HISS gives a Si vacancy with added H near the interface of HfO2/SiO2 on Si0.75Ge0.25(001) strained to Si (3.1 Å into the Si0.75Ge0.25 from interface 1, the upper (001) face of Si0.75Ge0.25 against SiO2) (remark: one site in one model; one charge is only metastable; the same calculation in HSE06 missed its lab check) a thermodynamic charge-state transition energy (+1/0) from the valence band top of Si0.75Ge0.25 of -0.01 eV and a thermodynamic charge-state transition energy (-1/-2) from the valence band top of Si0.75Ge0.25 of 1.43 eV.

DFT (r2SCAN) predicts that a trivalent silicon center bonded to two Si and one Ge near the boundary between nitrided SiO2 and Si0.75Ge0.25(110) biaxially strained to match silicon (1.0 Å into the Si0.75Ge0.25 from interface 2) (remark: one site in one model; the same calculation in HSE06 failed its lab check on Si and SiC) has a thermodynamic charge-state transition energy (0/-1) from the valence band top of Si0.75Ge0.25 of 0.43 eV.

TASK gives interstitial H near the Si0.75Ge0.25/Si(001) heterointerface, Si0.75Ge0.25 coherent with the Si substrate (4.1 Å into the Si0.75Ge0.25 from interface 1, bonded to 1 Ge + 1 Si at charge +1, bonded to 1 Si at charge -1) (remark: one site in one model; the same calculation in HSE06 missed its lab check) a thermodynamic charge-state transition energy (+1/-1) from the valence band top of Si0.75Ge0.25 of 0.33 eV.